Computed values

- LaH3 (lanthanum trihydride) (space group Fm-3m, No. 225): r2SCAN bulk elastic modulus 81 GPa [lab value: bulk modulus 90 GPa]